First-principles data

sapphire (Al₂O₃), hafnium–lanthanum complex (Hf_Al–La_Al), charge +1, atom: O with 2 Al at 1.86 to 1.87 Å, 1 Hf at 2.07 Å and 1 La at 2.55 Å, 2.1 Å from the defect | PBEsol ΔSCF on r2SCAN geometries (remark: such values missed their lab check) | O 1s core-level binding energy shift from the defect-free crystal: 0.00 eV
the reaction Ru(CH3)Cp(CO)2* → Ru(CH3)Cp(CO)* + CO* on Ru(0001) precovered with 6.3 CH3 per nm², 1.59 nm² cell | r2SCAN+rVV10//rev-vdW-DF2 (remark: the same calculation in rev-vdW-DF2 missed its lab check on clean surfaces' barriers; the layer rearranges into a higher form than its reference, and a lower one may exist; the search may have missed a lower arrangement of the layer) | activation energy from the adsorbed reactant: 0.33 eV | transition-state destabilization relative to the clean surface, both energies referenced to the gas (positive = less stable): 1.84 eV
monoclinic ZrO₂, germanium–tantalum complex (Ge_Zr–Ta_Zr), charge 0, spin 1/2, about C1 symmetry, nucleus: O with 1 Ta at 2.07 Å and 2 Zr at 2.12 to 2.20 Å, 2.61 Å from the atom with the most spin | r2SCAN on HSE06 geometries (remark: this charge is never the stable one; in a test radical the isotropic part was over 25% off the all-electron value) | isotropic part of the ¹⁷O hyperfine tensor: -52.5 MHz | uniaxial hyperfine constant b of the oxygen-17 nucleus (A∥ = a + 2b): -7.80 MHz
adsorbate-free β-Si₃N₄(0001), etch step PF3(g) → F (on 1 Si) + PF2 (on 1 N and 1 Si) (PF3 breaking its P-F bond), periodic slab with a lateral area of 1.50 nm² | r2SCAN+rVV10 (remark: the saddle covers only a later part of the step; the surface is metastable, as it has a lower form; charges from the smooth valence density) | transition-state Bader charge q of the reacting silicon atom: 2.88 e | transition-state Bader charge q of the reacting nitrogen atom: -2.17 e | transition-state Bader charge q of the reacting phosphorus atom: 2.38 e | transition-state Bader charge q of the reacting fluorine atom: -0.80 e
monolayer AlGaSe₂Te in the α-In₂Se₃ structure (bottom to top: Se-Al-Te-Ga-Se), reversed form, fourfold metal above, in the cell of the polar form with fourfold metal below | PBEsol with spin-orbit coupling (remark: not checked against measurements; the polar form is unstable) | VBM relative to the vacuum level above (at 0.04 of the way from Γ to K): -3.995 eV | conduction band edge at a fraction 0.04 of the path from Γ to K with respect to the vacuum level above the slab: -3.967 eV
a shorted capacitor of polar (Pca21) ZrO2 (001) between Ti-ended TiN(111) electrodes, 8 cation planes thick, rock-salt TiN strained to fit the film, abrupt single-domain model, polarization counted from cubic fluorite, with 1/2 O added and 1/2 H added for each outermost cation at its top interface | PBEsol on r2SCAN+rVV10 geometries (remark: not checked against measurements) | energy difference between polarization states (up minus down): -0.28 J/m^2
Ba-substituted Ruddlesden-Popper Sr₅Ti₄O₁₃ (1 Ba on Sr sites per 2 f.u.), zero stress, C2, axes of the ideal RP cell with a ≤ b | LDA (remark: the same calculation in PBEsol on the r2SCAN+rVV10 structure missed its lab check) | ion-clamped dielectric constant in the a direction: 5.92 | ε^∞_bb: 5.92 | optical permittivity ε_∞ along c: 5.72
the gas-phase ligand exchange Ni(acac)2 + SiH(CH3)3 → NiH(acac) + Si(CH3)3(OC(CH3)(CHC(CH3)(O))), acac: acetylacetonate | PW6B95-D3(BJ)//ωB97X-D3(BJ) (remark: not checked against measurements; a ground state's spin is unsure) | heat of reaction ΔH at 298 K: 119.6 kJ mol⁻¹
hydroxylated monoclinic HfO2(-111), with 2.3 terminal OH and 2.3 bridging OH per nm², C atom (in C5CrO5; bonded to O and Cr; C-O 1.15 Å, C-Cr 1.84 Å) of the adsorbed product of the step Cr(CO)6 → Cr(CO)5* + CO, coverage 0.76 per nm² | r2SCAN on r2SCAN+rVV10 geometries (remark: the product may have lower forms) | Bader atomic charge q(C) in the electronic ground state: 0.89 e
Si₀.₅Ge₀.₅(100)-(2×1) surface, each dimer atom capped by one F, etch step (*Ge)(*GeF)(*Si)SiF + F(g) → (*GeF)(*Si)SiF2 + *Ge• (F• breaking the Si-Ge back bond, from the Si side), Si site with initial d(Si–F) = 1.59 Å, d(Si–Si) = 2.36 Å, d(Si–Ge) = 2.39, 2.47 Å, 1.22 nm² supercell | rev-vdW-DF2//r2SCAN+rVV10 (remark: not checked against measurements; its electronic state is in doubt; one random arrangement of the alloy) | reaction energy with the separated reactants as the zero of energy: -4.03 eV
amorphous In-Ga-Zn-O (In:Ga:Zn = 3:2:1), O atom (bonded to 3 In and 1 Ga at 1.91 to 2.30 Å), sample 8, generated by quenching, no defect introduced | LAK on r2SCAN geometries (remark: such values missed their lab check; a learned potential made the glass) | nuclear quadrupole coupling constant C_Q of ¹⁷O: -1.59 MHz
B(NH₂)₂-NHB(NH₂)₂ dissolved in water, unreacted, with the bond to be attacked shown as a dash | ωB97M-V/SMD//B3LYP-D4 | Wiberg bond index of the B–N bond to the leaving group: 0.99 | IAO partial charge of the central B: 0.74 e | IAO charge on the leaving N: -0.86 e | highest occupied orbital eigenvalue ε_H: -8.926 eV | E_LUMO (possibly a diffuse state): 0.605 eV
H₂PO₄⁻ attack on the Si-O bond of Si(OH)₂-O in the Si(OH)₂O(SiH₂O)₄ ring, a cluster model of SiO₂, in water, extra explicit waters: 3, etchant: 1 M, mechanism: associative | r2SCAN-D4/SMD//B3LYP-D4 (remark: this method missed its lab check) | Δ‡G at 25 °C (greatest increase from the reactants or any preceding local minimum): 42.9 kJ mol⁻¹ | log10(k_Eyring/s⁻¹) per bond at 25 °C with 1 mol/L etchant: 5.3
rutile SnO2 (P42/mnm), Ga on Sn's site, net spin 1 μB at charge 0 and 0 μB at charge -1 | r²SCAN (remark: this method missed its lab check) | E(0/1-) - E_VBM: 0.14 eV | E_CBM - E(0/1-): 1.63 eV
Al(N(CH₃)₂)3* decomposition to Al(N(CH₃)₂)2* and N(CH₃)₂* on the Al/Ru-terminated (110) surface of RuAl | r2SCAN+rVV10//rev-vdW-DF2 (remark: this method puts whole depositions too far uphill; the slab's lower magnetic state isn't used) | reaction energy with each species adsorbed separately: 0.33 eV
bixbyite Y₂O₃, aluminum–oxygen complex (Al_Y–Oᵢ), lowest formation energy configuration for each q | HSE06 (remark: not checked against measurements) | V_rel (q = +2, E_F = VBM): -3.2 Å^3 | relaxation volume of the defect with charge +2, electron chemical potential at the CBM: 6.1 Å^3 | biaxial strain coefficient of the defect formation energy ((001) plane, tensile positive), lowest value over all orientations, charge state +2, Fermi energy at the valence-band edge: -47 meV/% | maximum dE_f/dε over defect orientations for biaxial tensile strain in the (001) plane, q = +2, E_F at the VBM: 171 meV/% | minimum ∂E_form/∂ε over orientations, uniaxial tension along [110] with lateral relaxation, charge state +2, Fermi level at E_v: -40 meV/% | upper limit over orientations of the formation energy vs. tensile strain slope, uniaxial stress along [110], charge +2, Fermi energy at the valence band edge: 97 meV/%